formula	symmetry	functional	surface energy γ [J/m^2]
LaRh2Ti2(001) surface	#139	DFT-r2SCAN	1.36